Calculated properties

According to r²SCAN, Ti3VB4 (Cm) has a DOS within ~0.2 eV of EF of 0.452 states/eV per atom.